r²SCAN gives TiTa5C4 (#12) a shear modulus G of 136 GPa and a Young's modulus (Y) of 348 GPa.

the study of a defect (r2SCAN, against HSE06's band edges) gives the H interstitial (H_i) in Li2Sn2Te3 (#164) a mid-gap defect formation energy in the most favourable chemical-potential limit of 1.52 eV.

r²SCAN predicts that NbGaGe (#63) has an E_form of -0.35 eV per atom.

HSE predicts that Na4Rh2As4H (#128) has a calculated band gap of 0.00 eV.

r2SCAN+rVV10 predicts that Li2SrMo6Se6S2 (#1) has an E_form of -0.99 eV per atom.

r2SCAN+rVV10 gives a neutral La vacancy (V_La) in La2IrTe (#166) (in the lanthanum-rich limit) a defect formation energy of 4.37 eV.

r²SCAN predicts that KZn4P3 (#166) has a volumetric mass density of 4.10 g/cm^3, a formation energy with respect to competing phases of -8 meV atom⁻¹ and an E_coh of 2.52 eV per atom.

r2SCAN+U gives Pb4Fe3O8Cl (#127) a volumetric mass density of 8.15 g/cm^3 and a formation energy with respect to competing phases of 8 meV atom⁻¹. In the lab, Pb4Fe3O8Cl (hematophanite, P4/mmm) shows a density of 7.7 g/cm³.

r²SCAN gives Ba2ScZr2N3 (#129) (remark: the magnetic order is undecided) a net magnetic moment μ of 0.07 μB/atom.

r2SCAN+rVV10 predicts that GdSb17As6TeS35 (P1) has an E_form of -0.34 eV per atom.

r2SCAN+rVV10 gives the (10-14) calcite-type aluminum orthoborate surface (#167) an ionization energy (IE) calculated with a semilocal XC functional of 8.34 eV and an electron affinity at the semilocal level of 1.51 eV.

HSE predicts that CuInW2O8 (#15) has a calculated direct band gap of 2.17 eV, a calculated band gap with SOC of 2.10 eV, a volumetric mass density of 7.88 g/cm^3 and a formation energy with respect to competing phases of 34 meV atom⁻¹.

HSE predicts that Hg2Br3F (C2/m) has a calculated band gap of 3.25 eV.

r²SCAN gives Mg3In4N6 (#164) a V/N of 13.9 Å³ per atom.

RPBE predicts that the (111) Co10GeB3 surface (#225) has a H adsorption energy (RPBE) of -0.41 eV, a S adsorption energy (RPBE) of -1.63 eV and a difference in energy of adsorption (H minus S) at the GGA-RPBE level of 1.22 eV.

RPBE predicts that the (101) Co2FeN3 surface (#44) has a H adsorption energy (RPBE) of -0.55 eV, a RPBE adsorption energy of OH of 0.21 eV and a RPBE adsorption energy of H relative to that of OH of -0.76 eV.